Simulation summary

decomposition of NH<sub>3</sub>* into NH<sub>2</sub>* and H* over Ru(0001) with MeCp preadsorbed at 1.9 × 10¹⁴ cm⁻², periodic surface cell of 1.59 square nanometres / harmonic transition-state theory on RPBE//rev-vdW-DF2 (remark: any barrier to entering the layer is left out) / log10 of the reaction probability per collision from the gas (300 °C, if the layer doesn't block it) -9.0
reaction Rh(C2H4)2(acac)* → Rh(CH3C(O)CHC(CH2)O)(C2H4)2* + H* on Rh(111) precovered with 10.2 H per nm², 1.57 nm² cell, acac: acetylacetonate / harmonic transition-state theory on rev-vdW-DF2 (remark: this method missed its lab check on clean surfaces' barriers; any barrier to entering the layer is left out; may be too fast, as any rise to the separated fragments isn't counted) / log10 of the reaction probability per collision from the gas (300 °C, if the layer doesn't block it) 0.0
HI(ads) → H(ads) + I(ads) on Ir(111) at 13.6 nm⁻² F precoverage, periodic surface cell of 1.03 square nanometres / harmonic transition-state theory on optB88-vdW//rev-vdW-DF2 (remark: the same calculation in rev-vdW-DF2 missed its lab check on clean surfaces' barriers; any barrier to entering the layer is left out) / log10 of the reaction probability per collision from the gas (300 °C, if the layer doesn't block it) 0.0
reaction MoCp(CO)2(NO)* → Mo(CO)2(NO)* + (Cp)* on Mo(110) precovered with 6.8 O per nm², periodic surface cell of 1.75 square nanometres / harmonic transition-state theory on r2SCAN+rVV10//rev-vdW-DF2 (remark: the same calculation in rev-vdW-DF2 missed its lab check on clean surfaces' barriers; DFT didn't follow the whole path; the saddle is mainly another motion than the bond's breaking; may be too fast, as any rise to the separated fragments isn't counted) / log10 of the reaction probability per collision from the gas (300 °C, if the layer doesn't block it) 0.0